Computed values

formula; symmetry; system; functional; remark; E_form [eV/atom]; experimental value
CuAg2VS3Se; Cm; -; DFT-PBEsol; -; -0.45; -
Zn5In2S8; I-4m2; -; DFT-PBEsol; -; -0.72; -
tetragonal Al₉NiRu₂Ti₄; P4mm; -; optB86b-vdW; doubtful: it includes the strain energy of another functional's geometry; -0.43; -
tetragonal Mn₂NbZr; I4₁/amd; in the ferromagnetic phase; DFT-r2SCAN; doubtful: it includes the strain energy of another functional's geometry; 0.08; -
tetragonal PbIn₂Zr₅; I4/mmm; -; DFT-PBEsol; -; -0.31; -
monoclinic Al₂IrSr₂; C2/m; -; GAM; doubtful: it relaxed to a cell whose proportions differ from the given one's by over 8%; 0.20; -
tetragonal Zn₃AuTi₄; P4/mmm; -; DFT-r2SCAN; -; -0.26; -
tetragonal BiAg₃Se₄; I4̄2m; -; DFT-HSE06; doubtful: it includes the strain energy of another functional's geometry; -0.11; -
monoclinic C₆H₁₂N₂S₄Sn; C2/c; -; optB88-vdW; doubtful: it includes the strain energy of another functional's geometry; -0.16; -
anti-La2O3-type magnesium nitride; -; -; PET-OMAD-S (machine-learned potential); -; -0.72; Mg3N2 (cubic, Ia-3): formation enthalpy -0.956 eV/atom
tetragonal InAu₂BS₄; I4̄; -; AM05; doubtful: it includes the strain energy of another functional's geometry; -0.15; -
MnRh2Al4; P4/mmm; -; BLYP; doubtful: it includes the strain energy of another functional's geometry; -0.77; -
orthorhombic PdNiRh₄Hf₂; Cmmm; -; DFT-r2SCAN; doubtful: it includes the strain energy of another functional's geometry; -0.75; -
orthorhombic TaTi₃C₃; Cmcm; -; DFT (LDA); doubtful: it includes the strain energy of another functional's geometry; -0.79; -
monoclinic C₄H₄S₂; P2₁; -; r2SCAN+D3(BJ); -; 0.18; -
rhombohedral GaIn₆Sb₇; R3; -; WC; doubtful: it includes the strain energy of another functional's geometry; -0.07; -
orthorhombic Pt₂Ni₃Co₅; Amm2; -; DFT-r2SCAN; doubtful: it includes the strain energy of another functional's geometry; -0.03; -
RbZn4P3; R-3m; -; DFT-r2SCAN; -; -0.39; -
rhombohedral GeSnO₃; R3m; -; DFT-HSE06; -; -1.35; -
trigonal Cu₃Ni₂; P3̄m1; -; DFT-r2SCAN; -; 0.30; -
Sc6In2CN; P4/mmm; -; DFT-PBEsol; -; -0.99; -
Ru3IrCo3; R3m; -; DFT-PBEsol; -; 0.16; -
rhombohedral calcium zirconate (CaZrO₃); R3̄c; -; DFT-HSE06; -; -3.44; CaZrO3 (Pnma): formation enthalpy -1765.2 kJ/mol (298 K)
SrTaO3; I4/mcm; -; MS1; doubtful: it includes the strain energy of another functional's geometry; -2.92; -
orthorhombic Ni₂Co₃IrRu₂; Pmmm; -; OFR2; doubtful: it includes the strain energy of another functional's geometry; 0.11; -
orthorhombic In₃B₂SbAs₄; Imm2; -; TM; doubtful: it includes the strain energy of another functional's geometry; 0.23; -
tetragonal ordered LaAs₀.₁₂₅P₀.₃₇₅Sb₀.₅; I4/mmm; -; DFT-HSE06; -; -1.58; -
LaFeAl2O6; P4/mmm; -; SCAN; "not the ground state; doubtful: it includes the strain energy of another functional's geometry"; -2.78; -
cubic TiS2; Fd-3m; -; LAK; doubtful: it includes the strain energy of another functional's geometry; -1.49; TiS2 (A (low-temperature solid), P-3m1): formation enthalpy -407.1 kJ/mol (298 K)
LuScTa2O8; P2; -; DFT-PBEsol; -; -3.29; -
VNi2Si3; R3m; -; BEEF-vdW; doubtful: it includes the strain energy of another functional's geometry; -0.28; -
tetragonal GaCdCo₂Ir₂Ti₂; P4̄m2; -; OFR2; -; -0.47; -